DFT results

We ran PBEsol on the band of the Si-O stretch of OH bonded to Si (mixed with the bend of OH bonded to Si; motion of the slab's own bonds; one mode per cell) at the reacting site before the step Hf-O-H* + SiH3(NiPr2) → Hf-O-SiH3* + HNiPr2 (earlier: HfCl4 binds at O-H and loses Cl as HCl, then H2O replaces the grafted group's Cl with OH, releasing HCl (three times)) on α-cristobalite SiO2(101) with 4.9 single silanols per nm² (1.6 nm² cell) and found that its ⟨d⟩ of the stretching bonds is 1.621 angstrom.

When the band of the Si-H stretch of SiH bonded to three Si (3 modes per cell) at the reacting site after the step Si-H* + SiCl4 → Si-SiCl3* + HCl on Si(100)-(2×1) with the dangling bond of each dimer atom saturated by H (simulation cell of 1.2 nm²) is calculated with rev-vdW-DF2 (remark: the product may have lower forms), the ⟨d⟩ of the stretching bonds is 1.501 angstrom.